Calculated properties

Task: estimate the HSE06 result for V_Si in β-silicon nitride (ground-state configuration in each charge state) (remark: the supercell may bias an open shell's anisotropy; not checked against measurements).
Answer: algebraically smallest eigenvalue of Pij, the elastic dipole tensor, in the 0 charge state (positive if the crystal expands) -10.4 eV, P2 (q = 0), elastic dipole tensor eigenvalue with P1 ≤ P2 ≤ P3 (positive for expansion) 1.1 eV and highest principal component of the elastic dipole tensor, P_max (charge state 0, positive for expansion of the host) 2.4 eV

Q: What does r2SCAN give for N on O's site next to interstitial H in alpha-Al2O3 (space group R-3c) (in its lowest form at each charge) (remark: the supercell may bias an open shell's anisotropy; not checked against measurements)?
A: The lowest principal value of the defect elastic dipole, q = +1, Fermi energy at the valence-band maximum (expansion positive) is 0.5 eV, the intermediate principal double-force moment of the defect (elastic dipole, positive = expansive), charge +1, Fermi level at the top of the valence band is 3.2 eV and the largest elastic dipole eigenvalue at charge +1, Fermi energy at the valence-band maximum (positive if the lattice expands) is 17.4 eV.

Task: estimate the DD-r2SCAN result for V_O in beta-gallium oxide (ground-state configuration in each charge state) (remark: not checked against measurements).
Answer: lowest principal value of the defect elastic dipole, q = +2, Fermi energy at the valence-band maximum (expansion positive) 3.7 eV, intermediate principal double-force moment of the defect (elastic dipole, positive = expansive), charge +2, Fermi level at the top of the valence band 5.0 eV and largest elastic dipole eigenvalue at charge +2, Fermi energy at the valence-band maximum (positive if the lattice expands) 11.2 eV

Q: What does DD-r2SCAN give for a Si_Ga-N_O pair in InGaZnO4 (IGZO) (space group P2/m) (cation-ordered structure, lowest-energy configuration for each charge state) (remark: not checked against measurements)?
A: The algebraically smallest eigenvalue of Pij, the elastic dipole tensor, in the 0 charge state (positive if the crystal expands) is -7.0 eV, the P2 (q = 0), elastic dipole tensor eigenvalue with P1 ≤ P2 ≤ P3 (positive for expansion) is -4.0 eV and the highest principal component of the elastic dipole tensor, P_max (charge state 0, positive for expansion of the host) is -0.2 eV.

Task: estimate the HSE06 result for N_i in 3C-silicon carbide (space group F-43m) (ground-state configuration in each charge state) (remark: the spin is unsure; not checked against measurements).
Answer: lowest principal value of the defect elastic dipole, q = +1, Fermi energy at the valence-band maximum (expansion positive) 5.9 eV, intermediate principal double-force moment of the defect (elastic dipole, positive = expansive), charge +1, Fermi level at the top of the valence band 14.2 eV and largest elastic dipole eigenvalue at charge +1, Fermi energy at the valence-band maximum (positive if the lattice expands) 24.9 eV

Q: What does r2SCAN give for a H_i-H_i pair in α-gallium nitride (ground-state configuration in each charge state) (remark: not checked against measurements)?
A: The algebraically smallest eigenvalue of Pij, the elastic dipole tensor, in the 0 charge state (positive if the crystal expands) is 5.2 eV, the P2 (q = 0), elastic dipole tensor eigenvalue with P1 ≤ P2 ≤ P3 (positive for expansion) is 6.7 eV and the highest principal component of the elastic dipole tensor, P_max (charge state 0, positive for expansion of the host) is 6.7 eV.

Q: What does DD-r2SCAN give for a V_O-Mg_Zr pair in baddeleyite (zirconia) (ground-state configuration in each charge state) (remark: not checked against measurements)?
A: The algebraically smallest eigenvalue of Pij, the elastic dipole tensor, in the 0 charge state (positive if the crystal expands) is -8.2 eV, the P2 (q = 0), elastic dipole tensor eigenvalue with P1 ≤ P2 ≤ P3 (positive for expansion) is -1.3 eV and the highest principal component of the elastic dipole tensor, P_max (charge state 0, positive for expansion of the host) is 0.9 eV.

Task: estimate the DD-r2SCAN result for Cu at the B position in cubic boron nitride (BN) (space group F-43m, No. 216) (global-minimum configuration found for each charge state) (remark: not checked against measurements).
Answer: algebraically smallest eigenvalue of Pij, the elastic dipole tensor, in the 0 charge state (positive if the crystal expands) 17.8 eV, P2 (q = 0), elastic dipole tensor eigenvalue with P1 ≤ P2 ≤ P3 (positive for expansion) 18.8 eV and highest principal component of the elastic dipole tensor, P_max (charge state 0, positive for expansion of the host) 30.0 eV